DFT results

Mo1 Pb2 Ti3 (Cmmm) by SevenNet-l3i5 (machine-learned potential) -> shear modulus (Hill average) 20.88 GPa, Young's modulus (Hill average) 58.03 GPa, Poisson's ratio (Hill average) 0.390, longitudinal speed of sound in a polycrystal 3.463 km/s, transverse speed of sound in a polycrystal 1.472 km/s, elastic Debye temperature 186.4 K
La2Pt2Ag (Cmmm) by PBEsol -> calculated band gap 0.00 eV
C4H9N7 (P21/m), at 6 GPa by PBEsol+D3 (remark: doubtful) -> hole mass (harmonic mean over directions) 5.573 m_e
Ta3Mn8Zn (P3m1) by rev-vdW-DF2 -> net moment 0.04 μB/atom
rock-salt ScP (Fm-3m) by r2SCAN -> shear modulus (Hill average) 69.33 GPa, Young's modulus (Hill average) 169.6 GPa, elastic constant C11 226.4 GPa, elastic constant C12 39.75 GPa, elastic constant C44 56.74 GPa, Poisson's ratio (Hill average) 0.223
Sc4Pd4Cu4Ga2AlIn (I-42m) by PBEsol -> energy of formation -0.65 eV/atom
Cu1 La3 (P4/mmm) by TM -> calculated band gap 0.00 eV
Mg1 Pt1 Sn1 (F-43m) by PBEsol (remark: without LO-TO splitting) -> top optical phonon 241 cm-1
Mo1 N1 (P63/mmc) by WC -> density of states within about 0.2 eV of the Fermi level 0.391 states/eV per atom
Ag2 Ga2 S5 Zn1 (Cm), -1.5% biaxial strain in the (001) plane, other dimensions held by HSE06 -> calculated band gap 1.80 eV
In1 S2 Sc1 (P63/mmc), -0.5% biaxial strain in the (10-10) plane by DD-r2SCANH+SOC -> calculated smallest direct gap 2.233 eV
Mo2 Se8 Ta1 W1 (P-6m2), +3% biaxial strain in the (0001) plane by LDA -> density of states within about 0.4 eV of the Fermi level 0.211 states/eV per atom
Hf6TiMnPd4 (I4mm), +1.5% shear strain between [110] and [001] by r2SCAN (remark: not the ground state; doubtful) -> density of states within about 0.4 eV of the Fermi level 0.689 states/eV per atom, spin polarisation near the Fermi level 6.28 %, largest spin moment on one atom 3.670 μB
Se1 V1 (P63/mmc), +1.2% biaxial strain in the (10-10) plane by HISS (remark: not the ground state) -> largest spin moment on one atom 2.756 μB
Br1 Ge1 P1 (P63mc), at 1 GPa by rev-vdW-DF2 (remark: without LO-TO splitting) -> top optical phonon 338 cm-1
Ca1 Gd1 S1 Se1 (P4mm) by r2SCAN+SOC (remark: not the ground state) -> net moment 1.77 μB/atom